Calculated properties

At the PBE level, NiCr (P4/mmm, tetragonal) shows a total magnetic moment per atom of 0.00 μ_B/atom.
At the r2SCAN level, TaZrO3F3 (R3, rhombohedral) (spin polarization neglected) shows a density of 4.85 g/cm3 and an E_coh of 6.68 eV/atom.
According to r2SCAN, MnNaAs (P-62m, hexagonal) has a formation energy per atom of -0.50 eV/atom.
According to r2SCAN, Co2AlSi2 (P-3m1) has a density of 5.55 g/cm3, an E_coh of 4.93 eV/atom and a density of states at the Fermi level of 0.28 per eV per atom.
According to HSEsol, rock-salt CuBr has a calculated smallest direct band-gap energy E_g,dir of 3.67 eV, a density of 6.36 g/cm3 and an energy above the convex hull of competing phases of 151 meV/atom. When CuBr (F-43m) is measured, the band gap is 3.08 eV and the density is 5.1 g/cm³.
At the r2SCAN level, NbThO4F (C2/c, monoclinic) shows a formation energy per atom of -3.35 eV/atom.
At the r2SCAN+rVV10 level, K2PtBi2 (P4/mbm) shows a cell volume per atom of 30.6 Å³ per atom.
At the r2SCAN level, V3AuC (Pm-3m) shows a cell volume per atom of 12.9 Å³ per atom.
According to r2SCAN, BaNbN2 (P4/nmm) has a maximum local magnetic moment of 0.07 μ_B, a magnetisation μ_0M of 0.06 T, an absolute spin polarisation at the Fermi level of 19 % and an energy by which FM order is favored over the best competing order of 1 meV per magnetic atom.
At the r2SCAN+rVV10 level, Ga3K2 (I4/mmm, tetragonal) shows a formation energy per atom of -0.23 eV/atom.
At the r2SCAN level, Co2Fe3Lu (P6/mmm, hexagonal) shows a total magnetic moment per atom of 1.81 μ_B/atom.
At the HSE06 level, AlSiCN (P3m1, trigonal) shows a cell volume per atom of 10.3 Å³ per atom.
According to r2SCAN, NpBa2NaO6 (Fm-3m, cubic) has a formation energy per atom of -2.90 eV/atom.
At the r2SCAN level, FeMoO4 (I41md) shows a total magnetic moment per atom of 0.00 μ_B/atom.
At the r2SCAN level, half-Heusler SnAlLi shows a density of 3.85 g/cm3, an energy above the convex hull of competing phases of -12 meV/atom and an E_coh of 3.04 eV/atom.
According to HSE06+D3, Hg2As2O3 (I2_13, cubic) has a total magnetic moment per atom of 0.00 μ_B/atom.